Simulation summary

| compound | symmetry | functional | remark | electron effective mass [electron masses] |
|---|---|---|---|---|
| B4N3P | Amm2 | v2-sregTM | - | 0.34 |
| Al4GaNP4 | Imm2 | TASK | doubtful: the differences between the cells may be largely numerical noise or rounding | 0.30 |